Calculated properties

IrP₃O₉(001) slab (space group P1̄, no. 2), outermost layer a half layer of Ir, subsurface O, from the bulk band edges by HSE06 -> conduction band minimum below the vacuum level 2.7 eV
FeMo2S4 (space group C2/c), (001) surface, ending in half a plane of Fe over S, from the bulk band edges by HSE06 -> conduction band minimum below the vacuum level 2.9 eV
GdLa₁₅O₂₄(001) slab (space group C2, no. 5), outermost layer LaO₃, subsurface 2 La, from the bulk band edges by HSE06 -> conduction band minimum below the vacuum level 0.1 eV
VGa₃O₇(112̄0) slab (space group R3m, no. 160), outermost layer GaO, subsurface O, from the bulk band edges by r2SCAN -> conduction band minimum below the vacuum level 4.6 eV
ZnMnAl4Se8 (space group P-4), (110) surface, ending in ZnAlSe2 (out of ZnMnAl2Se4) over Al2Se4, from the bulk band edges by r2SCAN+rVV10 -> conduction band minimum below the vacuum level 3.9 eV
Ba₃S₄I₂(001) slab (space group C2/c, no. 15), outermost layer a half layer of S, subsurface I, S, 3 Ba, S, I and 2 S, from the bulk band edges by HSE06 -> conduction band minimum below the vacuum level 3.1 eV
Sr8PtSi2O14 (space group C2), (001) surface, ending in SrO over O, from the bulk band edges by r2SCAN -> conduction band minimum below the vacuum level 0.9 eV
PdAuF5 (space group P-1), (01-1) surface, ending in F over F and PdAuF, from the bulk band edges by r2SCAN -> conduction band minimum below the vacuum level 6.9 eV
Cd₂SrAs₂(101̄2) slab (space group P3̄m1, no. 164), outermost layer As, subsurface Cd, from the bulk band edges by HSE06 -> conduction band minimum below the vacuum level 3.6 eV
rutile MnF2 (space group P42/mnm), (110) surface, ending in F over Mn2F2, from the bulk band edges by r2SCAN+U -> conduction band minimum below the vacuum level 3.3 eV
Ge3SeS2 (space group P21/m), (001) surface, ending in S over Ge, from the bulk band edges by HSE06 -> conduction band minimum below the vacuum level 4.4 eV
Cu(OH)F (space group P21/c), (11-1) surface, ending in F over Cu, from the bulk band edges by HSE06 -> conduction band minimum below the vacuum level 3.8 eV
Cu-MOF-74 (C₈H₂Cu₂O₆), (112̄0)-oriented surface, outermost layer Cu, subsurface O, from the bulk band edges by r2SCAN+rVV10 -> conduction band minimum below the vacuum level 4.8 eV
Li4SeO5 (space group C2/c), (001) surface, ending in Li over O and Li, from the bulk band edges by r2SCAN -> conduction band minimum below the vacuum level 2.3 eV
SnFeF₆(110) slab (space group P1̄, no. 2), outermost layer F, subsurface 2 F, from the bulk band edges by HSE06 -> conduction band minimum below the vacuum level 4.8 eV
CaFe2O4-type Gd₂BaO₄(001) slab, outermost layer O, subsurface O and Ba, from the bulk band edges by HSE06 -> conduction band minimum below the vacuum level 1.0 eV
Ca3NiMnO6 (space group R-3c), (02-21) surface, ending in O (out of CaNiO2) over O and Ca, from the bulk band edges by r2SCAN+U -> conduction band minimum below the vacuum level 2.5 eV
Sr3Ga2As4 (space group C2/c), (110) surface, ending in half a plane of Sr over As, from the bulk band edges by r2SCAN+rVV10 -> conduction band minimum below the vacuum level 2.0 eV
AuAgSr₂O₄(201) slab (space group C2/m, no. 12), outermost layer O, subsurface Sr₂AgAuO₂, from the bulk band edges by r2SCAN -> conduction band minimum below the vacuum level 2.6 eV
Sb₁₆Se₂₁S₃(11̄1) slab (space group P1̄, no. 2), outermost layer 4 Se, subsurface 3 Se, from the bulk band edges by r2SCAN+rVV10 -> conduction band minimum below the vacuum level 4.6 eV
Ag₂SrS₂(0001) slab (space group P3̄m1, no. 164), outermost layer Ag, subsurface S, from the bulk band edges by r2SCAN -> conduction band minimum below the vacuum level 3.8 eV
Bi₂Sr₆AsP(010) slab (space group P2₁/c, no. 14), outermost layer 2 Sr, subsurface Bi, from the bulk band edges by r2SCAN+rVV10 -> conduction band minimum below the vacuum level 1.5 eV
Cu₂Sr₂S₃(201̄) slab (space group C2/m, no. 12), outermost layer Cu, subsurface S, from the bulk band edges by HSE06 -> conduction band minimum below the vacuum level 3.0 eV
Al₂Sr₃P₄(101) slab (space group C2/c, no. 15), outermost layer Al, subsurface P, from the bulk band edges by r2SCAN -> conduction band minimum below the vacuum level 2.2 eV
Bi₃AsSe₃(001) slab (space group P2₁/m, no. 11), outermost layer BiSe, subsurface Se, from the bulk band edges by r2SCAN+rVV10 -> conduction band minimum below the vacuum level 4.4 eV
SrVAs₂O₈(111̄) slab (space group C2/m, no. 12), outermost layer O, subsurface Sr, from the bulk band edges by HSE06 -> conduction band minimum below the vacuum level 4.0 eV
ZrBa₅N₄F₂(010) slab (space group Amm2, no. 38), outermost layer F, subsurface 2 Ba, from the bulk band edges by r2SCAN (remark: The ionisation energy lies outside the usual range, so it may be wrong) -> conduction band minimum below the vacuum level 0.2 eV
CoCa₅O₆(131) slab (space group C2/m, no. 12), outermost layer CoCa5O6, subsurface CoCa5O6, from the bulk band edges by r2SCAN+U -> conduction band minimum below the vacuum level 1.0 eV
inverse spinel Ga₂NiO₄(110) slab (space group Imma, no. 74), outermost layer a half layer of Ga, subsurface NiGaO₄, from the bulk band edges by HSE06 -> conduction band minimum below the vacuum level 3.5 eV
Sc2CrF8 (space group C2/m), (221) surface, ending in F (out of CrF2) over 2 F, Sc (out of ScF) and ScF, from the bulk band edges by r2SCAN+U -> conduction band minimum below the vacuum level 3.5 eV
In₃RbS₅(001) slab (space group P2/m, no. 10), outermost layer a half layer of Rb, subsurface S, from the bulk band edges by HSE06 -> conduction band minimum below the vacuum level 3.6 eV
NdTiO3 (space group Pnma), (010) surface, ending in half a plane of NdO over O, from the bulk band edges by r2SCAN+U (remark: 4f levels left out) -> conduction band minimum below the vacuum level 1.3 eV